{"formula": "NaCl-type HoS", "case": "(1 1 0) slab, 3.9-Å-thick slab", "xc": "revPBE", "remark": "doubtful: it includes the strain energy of another functional's geometry", "specific surface energy [J m⁻²]": 0.16}
{"formula": "4H hexagonal Ag", "case": "(0001) slab, 7.3-Å-thick slab", "experiment": "Ag (Fm-3m): mean surface energy 1.14 J/m²", "xc": "DFT-PBE", "specific surface energy [J m⁻²]": 0.71}
{"formula": "MoCrSi2", "sg": "P21", "case": "(001) surface, 4.7 Å film", "xc": "DFT (LDA)", "remark": "doubtful: it includes the strain energy of another functional's geometry", "specific surface energy [J m⁻²]": 2.61}
{"formula": "rock-salt CsCl", "sg": "Fm-3m", "case": "(001) surface, 6.9 Å film", "xc": "PBEsol+D3(BJ)", "specific surface energy [J m⁻²]": 0.20}
{"formula": "Ba1 C1 Cl1 N1 S1", "sg": "P2_1/m, monoclinic", "case": "(0 1 0) slab, 6.9-Å-thick slab", "xc": "DFT-r2SCAN", "remark": "doubtful: it includes the strain energy of another functional's geometry", "specific surface energy [J m⁻²]": 0.34}
{"formula": "lanthanum nickel carbide LaNiC2", "sg": "Amm2, orthorhombic", "case": "(0 1 0) slab, 9.1-Å-thick slab", "xc": "MACE-MPA-0 (machine-learned potential)", "specific surface energy [J m⁻²]": 1.52}
{"formula": "hafnium titanium nitride HfTi2N3", "sg": "P-3m1, trigonal", "case": "(10-10) slab, 8.0-Å-thick slab", "xc": "PET-MAD-S 1.6 (machine-learned potential)", "specific surface energy [J m⁻²]": 2.84}
{"formula": "C49 TiSi2", "sg": "Cmcm, orthorhombic", "case": "(0 0 1) slab, 3.6-Å-thick slab", "xc": "SevenNet-0 (machine-learned potential)", "specific surface energy [J m⁻²]": 1.66}
{"formula": "L10 NiFe", "sg": "P4/mmm, tetragonal", "case": "(1 0 1) slab, 10.1-Å-thick slab", "xc": "PET-OMat-S (machine-learned potential)", "specific surface energy [J m⁻²]": 2.15}
{"formula": "cadmium sulfide CdS", "sg": "P6_3mc, hexagonal", "case": "(10-10) slab, 3.6-Å-thick slab", "xc": "DFT-PBE", "specific surface energy [J m⁻²]": 0.25}
{"formula": "M'-YTaO4", "case": "(0 1 0) slab, 10.8-Å-thick slab", "xc": "DFT-PBEsol", "specific surface energy [J m⁻²]": 0.74}
{"formula": "Cd3SeS2", "sg": "Cmc21", "case": "(110) surface, 12.6 Å film", "xc": "DFT (LDA)", "remark": "doubtful: it includes the strain energy of another functional's geometry", "specific surface energy [J m⁻²]": 0.44}